First-principles data

Mg replacing Hf next to Lu replacing Hf (MgHf–LuHf) in monoclinic HfO2 in P21/c, no. 14 was studied in HSE (remark: the host may rearrange around Lu_Hf–Mg_Hf(0); the host may rearrange around Mg_Hf(+1)), where its pair binding energy for Lu_Hf (q = -1) + Mg_Hf (q = +1) → (Lu_Hf-Mg_Hf) (q = 0) (positive = bound) equals 0.71 eV. Hf replacing Zr next to Ge replacing Zr (HfZr–GeZr) in monoclinic O2Zr was studied in r²SCAN, where its pair binding energy for Ge_Zr (q = +1) + Hf_Zr (q = 0) → (Ge_Zr-Hf_Zr) (q = +1) (positive = bound) equals 0.03 eV, its pair binding energy for Ge_Zr (q = 0) + Hf_Zr (q = 0) → (Ge_Zr-Hf_Zr) (q = 0) (positive = bound) equals 0.01 eV and its pair binding energy for Ge_Zr (q = -2) + Hf_Zr (q = 0) → (Ge_Zr-Hf_Zr) (q = -2) (positive = bound) equals 0.02 eV. La replacing Al next to F replacing O (LaAl–FO) in α-Al2O3 was studied in PBE0 (remark: the host may rearrange around F_O–La_Al(+3)), where its pair binding energy for F_O (q = +1) + La_Al (q = +2) → (F_O-La_Al) (q = +3) (positive = bound) equals -0.18 eV. La replacing Hf next to F replacing O (LaHf–FO) in ordered Hf0.5Zr0.5O2 in Pc, no. 7 (atomically ordered alloy) was studied in r²SCAN, where its pair binding energy for F_O (q = +1) + La_Hf (q = 0) → (F_O-La_Hf) (q = +1) (positive = bound) equals 0.19 eV, its pair binding energy for F_O (q = +1) + La_Hf (q = -1) → (F_O-La_Hf) (q = 0) (positive = bound) equals 0.33 eV, its pair binding energy for F_O (q = 0) + La_Hf (q = -1) → (F_O-La_Hf) (q = -1) (positive = bound) equals 0.33 eV and its pair binding energy for F_O (q = -1) + La_Hf (q = -1) → (F_O-La_Hf) (q = -2) (positive = bound) equals 0.41 eV. N replacing O next to As replacing Si (NO–AsSi) in α-quartz O2Si in P3221, no. 154 was studied in PBE0 (remark: the host may rearrange around As_Si–N_O(-2)), where its pair binding energy for As_Si (q = -1) + N_O (q = -1) → (As_Si-N_O) (q = -2) (positive = bound) equals -0.44 eV. S replacing C next to Mg replacing Si (SC–MgSi) in 4H-CSi was studied in HSE, where its pair binding energy for EF at the VBM (positive = bound) equals 0.84 eV, its pair binding energy for EF at midgap (positive = bound) equals 2.62 eV, its pair binding energy for EF at the CBM (positive = bound) equals 1.68 eV and its pair binding energy for neutral pair from neutral constituents (positive = bound) equals 6.12 eV. Within HSE, Hf on Al's site next to Ti on Al's site in wurtzite AlN in P63mc is found to have a pair binding energy for Hf_Al (q = +1) + Ti_Al (q = +1) → (Hf_Al-Ti_Al) (q = +2) (positive = bound) of -0.51 eV, a pair binding energy for Hf_Al (q = +1) + Ti_Al (q = 0) → (Hf_Al-Ti_Al) (q = +1) (positive = bound) of 0.21 eV, a pair binding energy for Hf_Al (q = 0) + Ti_Al (q = 0) → (Hf_Al-Ti_Al) (q = 0) (positive = bound) of 1.00 eV and a pair binding energy for Hf_Al (q = 0) + Ti_Al (q = -1) → (Hf_Al-Ti_Al) (q = -1) (positive = bound) of 0.91 eV. Within PBE0, S replacing O next to S replacing O (SO–SO) in monoclinic Ga2O3 is found to have a pair binding energy for S_O (q = 0) + S_O (q = +2) → (S_O-S_O) (q = +2) (positive = bound) of 1.08 eV and a pair binding energy for S_O (q = 0) + S_O (q = 0) → (S_O-S_O) (q = 0) (positive = bound) of -0.04 eV. Ti replacing Hf next to P replacing Si (TiHf–PSi) in hafnon (HfO4Si) was studied in HSE, where its pair binding energy for EF at the VBM (positive = bound) equals 0.01 eV, its pair binding energy for EF at midgap (positive = bound) equals 0.38 eV and its pair binding energy for neutral pair from neutral constituents (positive = bound) equals 3.43 eV. O on N's site next to Sn on Ga's site in wurtzite GaN in P63mc was studied in HSE, where its pair binding energy for O_N (q = +1) + Sn_Ga (q = +1) → (O_N-Sn_Ga) (q = +2) (positive = bound) equals -0.73 eV and its pair binding energy for O_N (q = +1) + Sn_Ga (q = +1) + 2 e⁻ → (O_N-Sn_Ga) (q = 0) (positive = bound) equals 0.77 eV.